Calculated properties

DFT-PBEsol gives SrMg$_{2}$Bi$_{2}$ [I4/mmm, tetragonal] ((001)-plane biaxial strain: -1%) a min. optical phonon freq. at Γ (imag. as negative) of 59.39 cm^-1.
DFT-PBEsol predicts that La$_{2}$AgIn$_{3}$ [P3m1, trigonal] has a min. optical phonon freq. at Γ (imag. as negative) of 76.02 cm^-1.
DFT (LDA) predicts that V$_{4}$GaGe [P4/mmm, tetragonal] has a min. optical phonon freq. at Γ (imag. as negative) of 138.6 cm^-1.
PET-OMat-S (machine-learned potential) predicts that Al3BP3As [Pmm2] has a min. optical phonon freq. at Γ (imag. as negative) of 90.66 cm^-1, an average lattice thermal conductivity at 300 K of 29.38 W/(m K) and a Tr(κ$_{L}$)/3 at 300 K with zero isotopic mass variance of 29.47 W/(m K).
PET-OMat-S (machine-learned potential) predicts that BaCoF6 [R-3m] has a min. optical phonon freq. at Γ (imag. as negative) of 59.51 cm^-1.
HSE06+D3(BJ) gives Mo2S2SeTe [Cm] (-1% biaxial strain in the (100) plane) a min. optical phonon freq. at Γ (imag. as negative) of 118.7 cm^-1.
PET-OMAD-S (machine-learned potential) predicts that LaIrGe$_{3}$ [I4mm, tetragonal] has a min. optical phonon freq. at Γ (imag. as negative) of 74.62 cm^-1.
DFT-PBEsol gives Mg$_{3}$V$_{2}$O$_{8}$ [R$\bar{3}$m, rhombohedral] a min. optical phonon freq. at Γ (imag. as negative) of 169.4 cm^-1, an average high-frequency dielectric constant of 3.697, an orientationally averaged refractive index in the long-wavelength limit of 1.923 and an optical anisotropy Δn (n$_{e}$ − n$_{o}$) of 0.047.
DFT (r2SCAN) predicts that Ba$_{2}$Rh$_{2}$Zn [R$\bar{3}$m, rhombohedral] (-2.4% biaxial strain in (0001), no Poisson relaxation) has a min. optical phonon freq. at Γ (imag. as negative) of 28.03 cm^-1.
Experiment gives unstrained Y2Si2O7 (phase not stated) a refractive index of 1.738 (at 589 nm, middle principal value). DFT-PBEsol gives beta-Y2Si2O7 [C2/m] (+1% biaxial strain in the (001) plane) a min. optical phonon freq. at Γ (imag. as negative) of 107.9 cm^-1, an average high-frequency dielectric constant of 3.286 and an orientationally averaged refractive index in the long-wavelength limit of 1.813.
DFT (r2SCAN) gives TlTeS [P1] (+1.5% biaxial strain in the (001) plane) a min. optical phonon freq. at Γ (imag. as negative) of 32.15 cm^-1.
DFT-PBEsol gives MoSi$_{4}$C$_{5}$ [P3m1, trigonal] a min. optical phonon freq. at Γ (imag. as negative) of 79.89 cm^-1.